Simulation summary

formula; symmetry; functional; remark; ΔE_mix vs. C222 Rb2Ag2TiSe4 and C222 Rb2Na2TiSe4 [meV/atom]
Rb2NaAgTiSe4; C222, no. 21; r²SCAN+D3(BJ); doubtful: the cell and its end members may not have kept one structure; -5.592